According to GGA-PBEsol, Co₂Ni₂HfZrSi₄ in #21 has a mean separation ⟨d⟩ between nickel and its 4 closest neighbors of 2.236 Å. According to GGA-PBEsol, Hf2CoNi2PtSi4 in Cm has a mean separation ⟨d⟩ between nickel and its 4 closest neighbors of 2.269 Å and a mean separation ⟨d⟩ between platinum and its 4 closest neighbors of 2.344 Å.